{"formula": "MoP2", "sg": "#194", "case": "without spin polarization", "xc": "r2SCAN+rVV10", "formation enthalpy [eV/atom]": -0.53}
{"formula": "VPdAu", "sg": "#44", "xc": "r2SCAN", "formation enthalpy [eV/atom]": -0.26}
{"formula": "V3Fe5Zn2", "sg": "#51", "xc": "r2SCAN", "formation enthalpy [eV/atom]": -0.09}
{"formula": "Ge2S3F2", "sg": "P21/c", "xc": "r2SCAN+rVV10", "formation enthalpy [eV/atom]": -1.17}
{"formula": "KBi2CuS4", "sg": "#36", "xc": "r2SCANh", "formation enthalpy [eV/atom]": -0.65}
{"formula": "Ca4P2Se", "sg": "#55", "xc": "r2SCAN", "formation enthalpy [eV/atom]": -1.51}
{"formula": "NbGe2", "sg": "#63", "xc": "r2SCAN", "formation enthalpy [eV/atom]": -0.18, "experimental value": "NbGe2 (hexagonal, P6222): formation enthalpy -87.1 kJ/mol (298 K, derived from disproportionation temperature and thermodynamic data)"}
{"formula": "AlV2O4", "sg": "#74", "xc": "r2SCAN+U", "formation enthalpy [eV/atom]": -2.60}
{"formula": "Ti2NbMo", "sg": "#47", "xc": "r2SCAN", "formation enthalpy [eV/atom]": -0.01}
{"formula": "TaMn3Pd12", "sg": "P4/mmm", "xc": "r2SCAN", "formation enthalpy [eV/atom]": -0.41}
{"formula": "YScO3", "sg": "Pnma", "xc": "r2SCAN", "formation enthalpy [eV/atom]": -3.85}
{"formula": "Fe2CoNi3B3", "sg": "Fmmm", "xc": "r2SCAN", "formation enthalpy [eV/atom]": -0.23}
{"formula": "LiMnOF", "sg": "#156", "xc": "r2SCAN+U", "formation enthalpy [eV/atom]": -2.46}
{"formula": "ScS2", "sg": "#12", "xc": "r2SCAN+rVV10", "formation enthalpy [eV/atom]": -1.78}
{"formula": "Zr2GeO6", "sg": "#2", "xc": "r2SCAN", "formation enthalpy [eV/atom]": -3.09}
{"formula": "SrFeC", "sg": "P21/c", "xc": "r2SCAN", "formation enthalpy [eV/atom]": 0.10}
{"formula": "Co3WN5", "sg": "#2", "xc": "r2SCAN", "formation enthalpy [eV/atom]": 0.01}
{"formula": "Cu2TaAl", "sg": "#129", "xc": "r2SCAN", "formation enthalpy [eV/atom]": -0.14}
{"formula": "GdGaO2", "sg": "P21", "xc": "r2SCAN", "formation enthalpy [eV/atom]": -2.73}
{"formula": "V7Ni", "sg": "#200", "xc": "r2SCAN", "formation enthalpy [eV/atom]": -0.07}
{"formula": "LiMgGaAlPbBi", "sg": "P3m1", "xc": "r2SCAN", "formation enthalpy [eV/atom]": -0.11}
{"formula": "Fe3TiN4", "sg": "#121", "xc": "r2SCAN", "formation enthalpy [eV/atom]": -0.54}
{"formula": "KNaTiF6", "sg": "#19", "xc": "r2SCAN", "formation enthalpy [eV/atom]": -3.48}
{"formula": "Sr3V2MoGe3", "sg": "#14", "xc": "r2SCAN", "formation enthalpy [eV/atom]": -0.48}
{"formula": "Ca2NF", "sg": "#166", "xc": "r2SCAN", "formation enthalpy [eV/atom]": -2.26}
{"formula": "As2Te3", "sg": "#11", "case": "without spin polarization", "xc": "r2SCAN+rVV10", "formation enthalpy [eV/atom]": 0.01, "experimental value": "As2Te3 (C2/m): formation enthalpy -9 kcal/mol (298 K)"}
{"formula": "AuScTe3", "sg": "C2/m", "xc": "r2SCAN+rVV10", "formation enthalpy [eV/atom]": -0.68}
{"formula": "Ba4Y2Ti4O15", "sg": "#146", "xc": "r2SCAN", "formation enthalpy [eV/atom]": -3.46}
{"formula": "GeW2O6", "sg": "#26", "xc": "r2SCAN", "formation enthalpy [eV/atom]": -1.93}
{"formula": "CoAlB", "sg": "#47", "xc": "r2SCAN", "formation enthalpy [eV/atom]": -0.26}
{"formula": "LiAlH4", "sg": "Pnc2", "xc": "r2SCANh", "formation enthalpy [eV/atom]": -0.23, "experimental value": "LiAlH4 (P21/c): formation enthalpy -116.3 kJ/mol (298.15 K)"}
{"formula": "HfMnP", "sg": "Pnma", "xc": "revTPSS", "formation enthalpy [eV/atom]": -1.11}